Q: What does r²SCAN give for Tl3Rh3NpS8 (R-3m)?
A: The electric field gradient Vzz at Tl is -8.98 ×10²¹ V/m², the asymmetry parameter η of the Tl EFG tensor is 0.41, the electric field gradient Vzz at Rh is -2.89 ×10²¹ V/m² and the asymmetry parameter η of the Rh EFG tensor is 0.45.

Task: estimate the r²SCAN result for MnAu7In2Sb2 (I4/mmm).
Answer: DOS at EF 0.41 per eV per atom

Task: estimate the r²SCAN result for Th2CH2 (P-3m1, #164).
Answer: electric field gradient Vzz at H 0.00 ×10²¹ V/m²

Task: estimate the r²SCAN shifted to the HSE06 gap result for Ho2Na2B2TeO10 (P21/c, #14) (remark: 4f levels left out).
Answer: direct absorption onset at α = 1 μm⁻¹ 5.50 eV, calculated excess of the optical onset over the energy gap 0.47 eV, direct absorption onset at α = 10 μm⁻¹ 5.92 eV, α at 589 nm (direct transitions only) 0.00 per μm and ideal solar cell efficiency for a 0.5 μm thick absorber with direct absorption only 0.0 %

Q: What does r²SCAN+rVV10 give for RbHC4O4Cl6 (C2/c, #15)?
A: The formation energy relative to the convex hull is 138 meV/atom, the E_coh per atom is 4.19 eV/atom and the ρ_calc is 2.37 g cm⁻³.

Task: estimate the r²SCAN result for La4O8PCl (Pmn21, #31).
Answer: average Bader volume of La 19.5 Å^3, average Bader volume of P 2.8 Å^3, average Bader volume of O 14.7 Å^3 and average Bader volume of Cl 32.1 Å^3

Q: What does r²SCAN give for Pd3Sc2Ca (P4/mmm, #123)?
A: The average QTAIM charge of Ca is 1.32 e, the average QTAIM charge of Sc is 1.60 e and the average QTAIM charge of Pd is -1.51 e.

Q: What does r²SCAN give for ErAgGe (P-62m)?
A: The maximum ρλ over the transport axes is 217 ×10⁻¹⁶ Ω m².